Calculated properties

| crystal | case | method | remark | activation barrier (from the adsorbed state) [eV] | transition-state energy (relative to the separated reactants) [eV] | reverse barrier [eV] | overall barrier (largest rise from any state to a later one) [eV] |
|---|---|---|---|---|---|---|---|
| OH-covered SiO2 (101) surface (α-cristobalite model) with 4.9 (Si-O)3Si-OH groups per nm² | etch step (*O)2(*S)SiF + H(g) → (*O)(*S)SiF• + *OH (H• breaking the Si-O back bond, from the O side; S in place of one of the site's O neighbours), 1.63 nm² cell | ωB97M-V//r2SCAN+rVV10 | r2SCAN+rVV10 missed its lab check on barriers; a lower path may exist; semilocal DFT tends to lower or remove radicals' barriers | 1.74 | 1.77 | 0.89 | 1.77 |